- gas-phase ligand exchange Ir(cod)Cp + AlH3 → IrH(cod) + AlH2Cp, cod: 1,5-cyclooctadiene: r²SCAN-D4//ωB97X-D3(BJ) (remark: not checked against measurements) reaction enthalpy at 298 K 128.1 kJ/mol